{"compound": "CeCu2GeSi (100) surface", "space_group": "I4mm, No. 107", "system": "4.1 Å thick film", "method": "PBE", "γ_surf [J/m^2]": 1.39}
{"compound": "MoTa2W3 (010) surface", "space_group": "Cmm2, No. 35", "system": "6.8 Å thick film", "method": "PET-OMat-S (machine-learned potential)", "γ_surf [J/m^2]": 2.86}
{"compound": "omega-phase titanium (11-20) surface", "system": "9.0 Å thick film", "method": "PET-OMat-S (machine-learned potential)", "γ_surf [J/m^2]": 1.81, "measured": "Ti (phase not stated): mean surface energy 1.7 J/m² (high temperature, printed temperature unit doubtful)"}
{"compound": "rutile tin(IV) oxide (100) surface", "system": "4.8 Å thick film", "method": "PBE", "γ_surf [J/m^2]": 1.05}
{"compound": "Cl5Cs3K2 (110) surface", "space_group": "P4/mmm, No. 123", "system": "5.7 Å thick film", "method": "PET-OMat-S (machine-learned potential)", "γ_surf [J/m^2]": 0.13}
{"compound": "hcp Ag", "space_group": "P63/mmc", "system": "(0001) surface, 4.7 Å film", "method": "PET-OMAD-S (machine-learned potential)", "γ_surf [J/m^2]": 0.96, "measured": "Ag (Fm-3m): mean surface energy 1.14 J/m² (crystal-vapour)"}
{"compound": "L12 AlFe3", "space_group": "Pm-3m", "system": "(111) surface, 4.2 Å film", "method": "LDA", "remark": "doubtful: it includes the strain energy of another functional's geometry", "γ_surf [J/m^2]": 2.46}
{"compound": "hafnium(III) nitride (HfN)", "space_group": "P63/mmc, No. 194", "system": "(10-10) face, 10.8 Å thick film", "method": "PBEsol", "γ_surf [J/m^2]": 2.47}
{"compound": "CuPt-ordered AlAs2Ga (11-20) surface", "space_group": "R3m, No. 160", "system": "10.2 Å thick film", "method": "PET-OMat-S (machine-learned potential)", "γ_surf [J/m^2]": 0.63}
{"compound": "AgAu (10-10) surface", "space_group": "R-3m, No. 166", "system": "5.1 Å thick film", "method": "revPBE", "remark": "doubtful: it includes the strain energy of another functional's geometry", "γ_surf [J/m^2]": 0.63}
{"compound": "PVZr (001) surface", "space_group": "Pnma, No. 62", "system": "7.8 Å thick film", "method": "PBEsol", "γ_surf [J/m^2]": 2.53}
{"compound": "InGaPAs", "space_group": "R3m", "system": "(11-20) surface, 12.4 Å film", "method": "PBE+D3(BJ)", "remark": "doubtful: it includes the strain energy of another functional's geometry", "γ_surf [J/m^2]": 0.79}
{"compound": "CsCl-type CoFe (110) surface", "system": "5.9 Å thick film", "method": "EAM (force field)", "γ_surf [J/m^2]": 1.76}
{"compound": "B27 titanium monosilicide (100) surface", "system": "6.5 Å thick film", "method": "PBEsol", "γ_surf [J/m^2]": 2.57}
{"compound": "RbRu2Ge2", "space_group": "Fddd", "system": "(010) surface, 5.3 Å film", "method": "optB88-vdW", "remark": "doubtful: it includes the strain energy of another functional's geometry", "γ_surf [J/m^2]": 1.17}
{"compound": "rock-salt magnesium monoxide (110) surface", "system": "8.9 Å thick film", "method": "PBEsol", "γ_surf [J/m^2]": 2.35, "measured": "MgO (Fm-3m): surface energy 1.2 J/m² (single crystal, solid-vapour)"}
{"compound": "AlSb", "space_group": "F-43m", "system": "(110) surface, 13.1 Å film", "method": "PBE", "remark": "doubtful: it includes the strain energy of another functional's geometry", "γ_surf [J/m^2]": 0.54}
{"compound": "O4SiW (100) surface", "space_group": "Cmmm, No. 65", "system": "9.5 Å thick film", "method": "PET-OMAD-S (machine-learned potential)", "γ_surf [J/m^2]": 1.91}
{"compound": "NaBiSSe", "space_group": "Pmn21", "system": "(100) surface, 8.4 Å film", "method": "PBE+D3(BJ)", "remark": "doubtful: it includes the strain energy of another functional's geometry", "γ_surf [J/m^2]": 0.47}
{"compound": "Cd2FN (11-20) surface", "space_group": "R-3m, No. 166", "system": "5.2 Å thick film", "method": "PBEsol", "γ_surf [J/m^2]": 1.07}
{"compound": "CoRh (10-10) surface", "space_group": "P63/mmc, No. 194", "system": "9.0 Å thick film", "method": "vdW-DF2", "remark": "doubtful: it includes the strain energy of another functional's geometry", "γ_surf [J/m^2]": 1.59}
{"compound": "rock-salt aluminium arsenide (001) surface", "system": "10.5 Å thick film", "method": "PBEsol", "γ_surf [J/m^2]": 0.47}
{"compound": "AsCu2 (100) surface", "space_group": "P4/nmm, No. 129", "system": "5.6 Å thick film", "method": "r²SCAN", "γ_surf [J/m^2]": 0.93}
{"compound": "Sn2W (0001) surface", "space_group": "P6222, No. 180", "system": "12.5 Å thick film", "method": "PBEsol", "γ_surf [J/m^2]": 1.11}